Calculated properties

Task: estimate the r2SCAN result for Mn2NbTi (P4/mmm).
Answer: C_abs/V of a small sphere in water (400–700 nm) 7.3 μm²/μm³ and C_abs/V of a small sphere in water (700–1350 nm) 5.0 μm²/μm³

Q: What does r2SCAN give for Sc2NiPtGa4 (Amm2)?
A: The C_abs/V of a small sphere in water (400–700 nm) is 15 μm²/μm³ and the C_abs/V of a small sphere in water (700–1350 nm) is 5.4 μm²/μm³.

Q: What does r2SCAN give for Al7Ag2La2Ca (R-3m)?
A: The C_abs/V of a small sphere in water (400–700 nm) is 12 μm²/μm³ and the C_abs/V of a small sphere in water (700–1350 nm) is 3.8 μm²/μm³.

Q: What does r2SCAN give for L12 AlFe3 (Pm-3m)?
A: The C_abs/V of a small sphere in water (400–700 nm) is 15 μm²/μm³ and the C_abs/V of a small sphere in water (700–1350 nm) is 3.2 μm²/μm³.

Q: What does r2SCAN give for InAuNi2 (I-4m2)?
A: The C_abs/V of a small sphere in water (400–700 nm) is 20 μm²/μm³ and the C_abs/V of a small sphere in water (700–1350 nm) is 5.6 μm²/μm³.

Task: estimate the r2SCAN result for SrPtAuIn2 (P4/nmm).
Answer: C_abs/V of a small sphere in water (400–700 nm) 29 μm²/μm³ and C_abs/V of a small sphere in water (700–1350 nm) 4.4 μm²/μm³

Q: What does r2SCAN give for Sc4Y2Ge3O2 (I4/mmm)?
A: The C_abs/V of a small sphere in water (400–700 nm) is 15 μm²/μm³ and the C_abs/V of a small sphere in water (700–1350 nm) is 6.4 μm²/μm³.

Q: What does r2SCAN give for Zr4CuO2 (Cmcm)?
A: The C_abs/V of a small sphere in water (400–700 nm) is 16 μm²/μm³ and the C_abs/V of a small sphere in water (700–1350 nm) is 5.0 μm²/μm³.

Task: estimate the r2SCAN result for In3Ag2NiY3 (P-62m).
Answer: C_abs/V of a small sphere in water (400–700 nm) 17 μm²/μm³ and C_abs/V of a small sphere in water (700–1350 nm) 5.6 μm²/μm³

Q: What does r2SCAN give for NiDySb2 (P4/nmm)?
A: The C_abs/V of a small sphere in water (400–700 nm) is 18 μm²/μm³ and the C_abs/V of a small sphere in water (700–1350 nm) is 6.1 μm²/μm³.

Task: estimate the r2SCAN result for Ru2Si (I4/mmm).
Answer: C_abs/V of a small sphere in water (400–700 nm) 10 μm²/μm³ and C_abs/V of a small sphere in water (700–1350 nm) 4.7 μm²/μm³

Task: estimate the r2SCAN result for Au2ZrHf3 (P4mm).
Answer: C_abs/V of a small sphere in water (400–700 nm) 13 μm²/μm³ and C_abs/V of a small sphere in water (700–1350 nm) 4.9 μm²/μm³

Task: estimate the r2SCAN result for Zn5Pt4Sr2 (Fmmm).
Answer: C_abs/V of a small sphere in water (400–700 nm) 23 μm²/μm³ and C_abs/V of a small sphere in water (700–1350 nm) 4.5 μm²/μm³

Task: estimate the r2SCAN result for La4IrSn3 (Pmm2).
Answer: C_abs/V of a small sphere in water (400–700 nm) 15 μm²/μm³ and C_abs/V of a small sphere in water (700–1350 nm) 6.9 μm²/μm³

Q: What does r2SCAN give for Cd4Pd13La6 (Im-3m)?
A: The C_abs/V of a small sphere in water (400–700 nm) is 17 μm²/μm³ and the C_abs/V of a small sphere in water (700–1350 nm) is 5.4 μm²/μm³.

Task: estimate the r²SCAN+rVV10 result for Sb2Se (C2/m).
Answer: C_abs/V of a small sphere in water (400–700 nm) 14 μm²/μm³ and C_abs/V of a small sphere in water (700–1350 nm) 5.3 μm²/μm³

Q: What does r2SCAN give for Sc3Cu2Au (P-3m1)?
A: The C_abs/V of a small sphere in water (400–700 nm) is 26 μm²/μm³ and the C_abs/V of a small sphere in water (700–1350 nm) is 9.1 μm²/μm³.

Q: What does r2SCAN give for In3Zn2 (P6_3/mmc)?
A: The C_abs/V of a small sphere in water (400–700 nm) is 6.3 μm²/μm³ and the C_abs/V of a small sphere in water (700–1350 nm) is 1.5 μm²/μm³.

Q: What does r2SCAN give for Al4Y3La (P4/mmm)?
A: The C_abs/V of a small sphere in water (400–700 nm) is 12 μm²/μm³ and the C_abs/V of a small sphere in water (700–1350 nm) is 2.9 μm²/μm³.

Q: What does r2SCAN give for HfSi2 (Fddd)?
A: The C_abs/V of a small sphere in water (400–700 nm) is 11 μm²/μm³ and the C_abs/V of a small sphere in water (700–1350 nm) is 5.8 μm²/μm³.

Q: What does r2SCAN give for Al2AuBaGe (I4mm)?
A: The C_abs/V of a small sphere in water (400–700 nm) is 12 μm²/μm³ and the C_abs/V of a small sphere in water (700–1350 nm) is 7.2 μm²/μm³.

Q: What does r²SCAN+rVV10 give for AuAgBa2As2 (P-6m2)?
A: The C_abs/V of a small sphere in water (400–700 nm) is 13 μm²/μm³ and the C_abs/V of a small sphere in water (700–1350 nm) is 2.0 μm²/μm³.

Q: What does r2SCAN give for In3AgSr4 (P4/mmm)?
A: The C_abs/V of a small sphere in water (400–700 nm) is 33 μm²/μm³ and the C_abs/V of a small sphere in water (700–1350 nm) is 6.5 μm²/μm³.

Q: What does r²SCAN+rVV10 give for Po (Pm-3m)?
A: The C_abs/V of a small sphere in water (400–700 nm) is 1.4 μm²/μm³ and the C_abs/V of a small sphere in water (700–1350 nm) is 0.21 μm²/μm³.